Simulation summary

* ZnSnF6 [Pn-3], ion: Mn2+: r2SCAN+U, scaled to measurement Mn²⁺ emission energy (r2SCAN+U) 2.30 eV
* ZnF2 [I-42d]: r2SCAN+U, scaled to measurement Mn²⁺ emission energy (r2SCAN+U) 2.14 eV